Simulation summary

According to the Bethe-Salpeter equation for an X-ray absorption spectrum (on r²SCAN's bands), Cu3PS4 (Pmn21) has a cross-section at the first peak of the P K edge by the Bethe-Salpeter equation of 0.96 Mb.
According to the Bethe-Salpeter equation for an X-ray absorption spectrum (on r²SCAN's bands), PF3 (P213) has a cross-section at the first peak of the P K edge by the Bethe-Salpeter equation of 1.24 Mb.